According to HSE06 on r2SCAN geometries, an O atom (bonded to 2 Ga and 2 Zn at 1.89 to 2.08 Å) in low-density amorphous InGaZnO$_{4}$ (4.75 g/cm³) (no defects, quench #7) (remark: such values missed their lab check; a learned potential made the glass) has a C_Q (e²qQ/h) of ¹⁷O of -3.09 MHz.